Simulation summary

When the beryllium cadmium zinc telluride BeCd2ZnTe4 in R3m (+3% (0001) biaxial strain, out-of-plane dimension fixed) is calculated with GGA-PBEsol (remark: without LO-TO splitting), the highest phonon wavenumber at q = 0 (without LO–TO splitting) is 448 cm⁻¹.
We ran OFR2 on intermetallic ZnSnBi2 in R3m and found that its volume per atom is 33.5 Å³ per atom.
When the magnesium platinum tin germanide Mg4Pt2SnGe in P-6m2 is calculated with GGA-PBEsol, the density of states N(E) averaged over approximately EF ± 0.2 eV is 0.212 states/eV per atom, the Hill shear modulus is 45.21 GPa, the Young's modulus E in the Hill approximation is 117.0 GPa, the C11 is 183.1 GPa, the C12 is 110.8 GPa and the C13 is 28.55 GPa.
When In2GaAsSb2 in P-4m2 (at 2 GPa) is calculated with PET-MAD-S 1.6 (machine-learned potential) (remark: without LO-TO splitting), the highest phonon wavenumber at q = 0 (without LO–TO splitting) is 230 cm⁻¹.
We ran LDA on Ca2SrSSe2 in Immm (remark: without LO-TO splitting) and found that its highest phonon wavenumber at q = 0 (without LO–TO splitting) is 235 cm⁻¹.
We ran LDA on Al2GeTe in I-42d (+2.25% shear strain between [100] and [001]) and found that its calculated energy gap is 0.89 eV.
We ran GGA-PBEsol on the lithium gallium rhodium oxide Li2GaRhO4 in P2/m and found that its E_f is -1.67 eV atom⁻¹.
We ran LDA on intermetallic BaSrPdAg in Amm2 (ε_biax = +2% in the (001) plane) and found that its volume per atom is 29.1 Å³ per atom.